r2SCAN+rVV10 gives the reaction N-H* + MoO2Cl2 → N-MoO2Cl* + HCl at a full inhibitor layer of aniline (bound by aniline + NH2* → C6H6N* + NH3; 3.8 per nm²), less one molecule per cell, on amine-functionalized monoclinic HfO2(001) bearing 3.8 bridging NH2 and 3.8 bridging OH groups per square nanometer (lateral cell area: 1.06 nm²) (remark: not checked against measurements; the slab has a lower form) a reaction energy (from the separated reactants to the adsorbed products) of -1.14 eV and a reaction energy (from the separated reactants to the separated products) of -0.44 eV.
r2SCAN+rVV10 predicts that the reaction C4H11O3Si* + H2 → Si(nBu)(OH)3 + H* at a full inhibitor layer of butyltrihydroxysilane (bound by Si(nBu)(OH)3 → SiC4H11O3* + ½ H2; 5.1 per nm²) on clean Ru(0001) surface (lateral cell area: 1.57 nm²) has a H-O distance at the transition state (a bond that the reaction forms) of 1.25 Å, a H-H distance at the transition state (a bond that the reaction breaks) of 1.08 Å, a O-Ru distance at the transition state (a bond that the reaction breaks, shortest of 3) of 2.17 Å, a O-Ru distance at the transition state (a bond that the reaction breaks, longest of 3) of 2.25 Å, a lower bound on the transition state's imaginary frequency of 1093 cm-1 and a zero-point correction to the transition-state energy (relative to the separated reactants) of 0.07 eV.
transition-state theory on optB88-vdW//r2SCAN+rVV10 gives the reaction [C5H7O2]* + MoOCl4 → Cl* + [C5H7O2]MoOCl3* at a full inhibitor layer of acetylacetone (enol) (bound by Hacac → C5H7O2* + ½ H2; 2.7 per nm²) on clean W(110) surface (surface cell area 1.48 nm², p = 10 Pa) (remark: not checked against measurements; each molecule is taken to wait as the bound ion; from a constrained structure, not a true saddle; other bonds change too; the adsorbed precursor is ionized, so this holds only at about one per cell; the top may be a constrained point on the way into the layer; with estimated vibrations) a log10 of the rate constant of the reaction from the adsorbed state in s⁻¹ (400 °C) of 4.8.
r2SCAN+rVV10 predicts that H2 adsorbed on TiN(111), with a full layer of O in the places of the next N, and H on one O in three, carrying the product of O-H* + CoCp2 → O-Co(C5H5)* + CpH (0.93 nm² cell) (remark: the precursor's own reaction is doubtful) has a change in the cell's dipole moment on adsorption (positive if its positive end points outward) of -0.02 e Å, a change in work function on adsorption of 0.04 eV, a zero-point correction to the adsorption energy of 0.06 eV and a harmonic entropy of adsorption (250 °C, 1 bar) of -71 J/(mol K).
transition-state theory on optB88-vdW//r2SCAN+rVV10 gives the reaction AlH3(NMe3) → AlH3* + NMe3 (AlH3(NMe3) = trihydrido(trimethylamine)aluminium) at a full inhibitor layer of (dimethylamino)trimethylsilane (bound by SiMe3(NMe2) + H* → SiC3H9* + C2H7N; 0.7 per nm²) on methylated a-SiO2 (SiOCH model) with 2.8 Si-CH3 and 1.4 OH per nm² (surface cell area 1.45 nm², p = 10 Pa) (remark: not checked against measurements; one patch of a glass that a learned potential made; the slab may have a lower form; with estimated vibrations) a log10 of the rate constant of desorption of the gaseous product in s⁻¹ (250 °C) of 11.7.